Computed values

Calculations on Cu₂AgPS₄ in Pmn2₁ (-0.8% (001) biaxial strain) with GGA-PBEsol yield an energy relative to the unstrained cell of 1.044 meV/atom and a mean in-plane stress, positive in tension of -1.169 GPa.